Simulation summary

We ran r2SCAN on In₂Cs₂As₂O (space group C2/m) and found that its electron effective mass is 0.19 m0.

When ZnCsAs(010) (space group C2/m) (6.3 Å thick) is calculated with TM (remark: doubtful: it includes the strain energy of another functional's geometry), the γ_surf is 0.49 J m⁻².

We ran r2SCAN on Al₆AuLa (space group P4/mmm) and found that its density ρ is 5.163 g/cm3, its mean nearest-neighbour distance is 2.684 angstrom, its a-axis length is 4.392 angstrom, its c-axis length is 8.298 angstrom and its mean Al–neighbor distance (5 nearest neighbors) is 2.654 angstrom.

When a (111) film of TiRh3 (about 13 Å thick) is calculated with HSE06, the work function is 4.50 eV.

We ran r2SCAN+D3(BJ) on TaYN₂O(110) (space group Pmc2₁) (6.3 Å thick) and found that its γ_surf is 1.67 J m⁻².

When a P_Se center (site 3 of 3) in GaIn₆Te₄Se₃ (space group Cm) (on 1 of 9 sublattice sites) is calculated with HSE06, the density of states within about 0.4 eV of the Fermi energy is 0.290 states/eV per atom.

We ran BEEF-vdW on ZrCr₂S₄(001) (space group C2/m) (16.2 Å thick) (remark: doubtful: it includes the strain energy of another functional's geometry) and found that its γ_surf is 0.39 J m⁻².

When an In_Pd center (next to 3 Ga and 6 La) in GaPdLa (space group P6̄2m) (dopant: In, 16.7%) is calculated with MS1, the density of states within about 0.4 eV of the Fermi energy is 0.616 states/eV per atom.

When Sr2ZnHgO4 (space group P2/m) is calculated with r2SCAN, the theoretical VBM–CBM gap is 2.76 eV.

When AlAuPr (space group Pnma) is calculated with PET-OMat-S (machine-learned potential), the E_form is -0.75 eV atom⁻¹.

We ran r2SCAN+SOC on a neutral V_Nb center (site 1 of 2) in TiNb₂Hf₂C₅ (space group R3m) (40-atom supercell) and found that its density of states within about 0.4 eV of the Fermi energy is 0.269 states/eV per atom.

When a sheet of beta-As2Te3 (space group R-3m) (2 layers) is calculated with HSE06+D3 (remark: doubtful: two programs disagree under rVV10), the average spacing between adjacent layers is 9.839 angstrom.

We ran HSE06 on a neutral Sn_Mg center in SnRuMg₂ (space group P6₃/mmc) (32-atom supercell) (remark: doubtful: the average over energy may be far from the value at the Fermi level itself, and can even change the other way) and found that its density of states within about 0.4 eV of the Fermi energy is 0.477 states/eV per atom.

When TiSSe (space group Cmc2₁) is calculated with rVV10, the bulk elastic modulus is 39 GPa.

When an Ag_Sr center in orthorhombic CuSrO₂ (on 1 of 8 sublattice sites) is calculated with r2SCAN+D3(BJ)-ATM, the substitutional energy is 5.83 eV.

We ran HSE06 on Ca6CuPd2Au3 (space group Cmmm) and found that its theoretical VBM–CBM gap is 0.00 eV.

We ran rev-vdW-DF2 on an I_Te center (next to 3 Mo) in MoTiSe₂Te₂ (space group P3m1) (dopant: I, 12.5%) and found that its density of states within about 0.4 eV of the Fermi energy is 0.609 states/eV per atom.

We ran PET-OMAD-S+D3(BJ) (machine-learned potential) on a neutral As vacancy (site 3 of 5) in GaAl5PAs5 (space group Pmm2) (24-atom cell, from the pure elements) and found that its formation energy is 3.35 eV.

We ran HSE06 on a neutral Cd_Ca center in CaH₂CdO₂Cl₂ (space group P3m1) (32-atom supercell) and found that its theoretical width of the largest electronic gap close to EF is 4.519 eV and its theoretical energy gap between occupied and unoccupied states is 4.519 eV.

When a Ba_K center (10-fold site) in PdK₃H₅ (space group P4/mbm) (on 1 of 12 sublattice sites) is calculated with r2SCAN+D3(BJ)-ATM, the net spin magnetic moment per cell is 0.978 μ_B and the maximum site-projected spin moment is 0.073 μ_B.

When Ga₃CuGd (space group I4mm) is calculated with HSE06, the net magnetic moment μ is 1.43 μB/atom.

We ran HSE06 on a Pd_Ag center in SnAgAu₂ (space group P4/mmm) (on 1 of 8 sublattice sites) and found that its substitutional energy is -0.70 eV.

We ran LDA on Hf3Ti2NbCoSb2 (space group Amm2) and found that its density of states within about 0.4 eV of the Fermi energy is 0.751 states/eV per atom and its Hf₃Ti₃CoSb₂–Hf₃Nb₃CoSb₂ mixing energy (P6̄2m endmembers as reference) is -5.991 meV atom⁻¹.

When CuPd₃SrB (space group P6/mmm) is calculated with LDA, the density of states within about 0.4 eV of the Fermi energy is 0.292 states/eV per atom.

We ran PBEsol on a neutral V_O center (site 1 of 2) in W₂SrBaO₈ (space group I4̄m2) (relative to the pure elements, supercell of 36 atoms) and found that its formation energy is 5.34 eV.

We ran LDA on an ultrathin sheet of ordered MoS₀.₅Te₁.₅ (space group C2/m) (1-layer slab) (remark: doubtful) and found that its ionization potential (IP) is 5.46 eV.

When a neutral Ag_Rh center in RhAgF₄ (space group P2₁/c) (relative to the pure elements, supercell of 24 atoms) is calculated with PBEsol (remark: doubtful), the formation energy is 0.86 eV.

We ran PBEsol on a film, in (0001) orientation, of Fe₂Ru₂V₃ (~12 Å thick, indexed on the ordered crystal's axes, outermost Fe replaced by Co) and found that its work function is 4.51 eV.

We ran PBEsol on a film, in (010) orientation, of Mo₂V (~11 Å thick ({110} of the parent cubic lattice)) and found that its work function is 4.65 eV.

We ran PET-OMat-S (machine-learned potential) on Rh₂CaGe₂(100) (space group P4/nmm) (8.4 Å thick) and found that its γ_surf is 1.06 J m⁻².

We ran HSE12s on a neutral Ta_V center (site 3 of 4) in V₈Ta₃Hf (space group P3m1) (36-atom supercell) and found that its density of states within about 0.4 eV of the Fermi energy is 0.983 states/eV per atom.

When Lu₂MgGe₂(100) (space group P4/mbm) (10.6 Å thick) is calculated with BEEF-vdW, the work function is 3.37 eV.